Calculated properties

DFT-LDA run on TiAl [P-6m2], +1% biaxial strain in the (0001) plane finished: density of states within about 0.2 eV of the Fermi energy = 1.258 states/eV per atom, average Fermi velocity = 2.943 10⁵ m/s, strain energy = 2.476 meV atom⁻¹, mean in-plane normal stress in the tension-positive convention = 1.992 GPa